Computed values

compound	space group	case	functional	result
TiWAl6	P4/mmm	-	r2SCAN	density of states within about 0.4 eV of the Fermi level 0.276 states/eV per atom
LaRu$_{2}$Si$_{2}$	I4/mmm	(100) facet, 6.3 Å film	PBEsol	surface energy 2.18 J/m²